Calculated properties

Within DFT-PBEsol, ordered Ta0.25Nb0.75Se2 (space group P2/m) is found to have a DOS within ~0.4 eV of EF of 0.645 states/eV per atom. NaMgVO4 (space group Cmcm) was studied in PBE+U, where its cell length a equals 5.706 angstrom, its cell length b equals 8.916 angstrom and its cell parameter along the c axis equals 6.837 angstrom. Rb3VF7 (space group P4/mbm) was studied in PBE+U, where its average volume per atom equals 18.8 Å^3/atom. Within DFT-PBEsol, MgScAlO4 (space group R3m) (external pressure of 2 GPa) is found to have a cell length a of 3.230 angstrom, a cell parameter along the c axis of 24.73 angstrom, a calculated density of 3.571 g/cm3, a mean nearest-neighbour distance of 1.922 angstrom, a shortest Al–neighbor distance in the first coordination shell of 1.847 angstrom and a distance from Al to its farthest first-shell neighbor of 1.865 angstrom. trisilicon tetranitride (space group I-43d) (at the lattice parameters of Ge3N4) was studied in HSE06@PBE, where its calculated band gap equals 4.27 eV. When unstrained Si3N4 (amorphous) is measured, the band gap is 5.0 eV (298 K). Within GW (G0W0 from PBE), InAlPAs (space group R3m) (shear strain of +6.75% between the [1-100] and [0001] directions) is found to have a calculated band gap of 1.23 eV. Within DFT-r2SCAN, Al4HfTiO10 (space group Amm2) (+2.4% biaxial strain in the (001) plane, other dimensions held) is found to have a mean nearest-neighbour distance of 1.886 angstrom, a shortest O–neighbor distance in the first coordination shell of 1.813 angstrom and a distance from O to its farthest first-shell neighbor of 2.277 angstrom. Within MACE-MPA-0 (machine-learned potential), In5N2P3 (space group Imm2) (ε_[100] = -0.75%, uniaxial) is found to have a strain energy per atom of 0.318 meV/atom and a σ (uniaxial, tension positive) of -0.628 GPa. KBiSn2O6 (space group Amm2) (at 8 GPa) was studied in DFT-PBEsol, where its average volume per atom equals 13.0 Å^3/atom. hafnium(IV) telluride (space group P-3m1) was studied in AM05, where its DOS within ~0.2 eV of EF equals 0.303 states/eV per atom and its mean carrier speed at the Fermi energy equals 5.210 10⁵ m/s. rock-salt PbSe (space group Fm-3m) was studied in GFN1-xTB (tight binding), where its total energy with respect to the Pm-3m structure equals -208.8 meV/atom. In5PdSn2 (space group Pmm2) was studied in AM05, where its DOS within ~0.2 eV of EF equals 0.430 states/eV per atom. NaBaHfBiO6 (space group P42/mmc) was studied in DFT-PBE, where its average volume per atom equals 14.7 Å^3/atom. Zn2AsF (space group R3m) (external pressure of 15 GPa) was studied in PBE+D3, where its DOS within ~0.2 eV of EF equals 0.114 states/eV per atom. ordered GeS0.25Se0.75 (space group Pm) was studied in rVV10, where its direction-averaged hole mass mh (harmonic mean) equals 0.636 m_e. BaSrHfTiO6 (space group Pmm2) (-4.5% biaxial strain in the (001) plane, other dimensions held) was studied in GLLB-SC, where its calculated smallest valence-to-conduction band gap at the same k-point equals 5.319 eV. Within DFT-r2SCAN, In2GaAlO4 (space group P-3m1) (remark: doubtful: it includes the strain energy of another functional's geometry) is found to have a ΔEf of -2.04 eV per atom. Within PET-OMAD-S (machine-learned potential), ordered Sn0.2Si0.3Ge0.5 (space group Cm) is found to have a K0 of 63 GPa. Within optB88-vdW, Cs2SnPbCl6 (space group P4/mmm) is found to have a direction-averaged hole mass mh (harmonic mean) of 0.147 m_e. ordered Ta0.25Nb0.75Te2 (space group P2/m) was studied in PBE+D3(BJ), where its ΔEf equals -0.39 eV per atom. Mg4Zn3O7 (space group R-3m) (-1.2% biaxial strain in the (0001) plane) was studied in DFT-r2SCAN, where its average volume per atom equals 9.3 Å^3/atom. Within EAM (force field), Fe3PtNi4 (space group P4/mmm) (ε_[001] = -0.5%, uniaxial) is found to have a strain energy per atom of 0.070 meV/atom and a σ (uniaxial, tension positive) of -0.390 GPa. Y6InAlN8 (space group C2/m) was studied in DFT-PBEsol, where its K0 equals 176 GPa. LaYGa2O6 (space group P4/mmm) was studied in DFT-PBEsol (remark: doubtful), where its direction-averaged hole mass mh (harmonic mean) equals 0.851 m_e. Within DFT-HSE06, a sheet of Bi4Se3Te3 is found to have a calculated band gap of 1.31 eV. MgZn2S3 (space group Cc) (shear strain of +3.6% between the [001] and [010] directions) was studied in DFT-PBEsol, where its electron effective mass equals 0.19 m_e. CdHgSSe (space group R3m) was studied in DFT (LDA), where its lowest optical phonon frequency at Γ (imaginary shown as negative) equals 27.74 1/cm. Co2AgPd (space group P-6m2) (ε_[1-100] = -1.6%, uniaxial) was studied in DFT-PBE, where its magnetic moment per atom equals 0.97 μ_B/atom. Fe2CoNi (space group P-6m2) (+2% biaxial strain in the (11-20) plane) was studied in MS2, where its magnetic moment per atom equals 1.90 μ_B/atom. Al3AsBi2 (space group P3m1) was studied in PET-OMat-S (machine-learned potential), where its elastic constant C44 equals 23.97 GPa, its Poisson's ratio (Hill) equals 0.256, its vL (polycrystal) equals 3.879 km/s, its transverse elastic wave velocity in the polycrystal equals 2.220 km/s and its Debye temperature from elastic wave velocities equals 236.3 K. Within PW91, FeNiB2 (space group Amm2) ((001)-plane biaxial strain: -0.5%) is found to have a magnetic moment per atom of 0.25 μ_B/atom. Within SevenNet-l3i5 (machine-learned potential), SnGa2O4 (space group Ama2) is found to have a ΔEf of -1.66 eV per atom.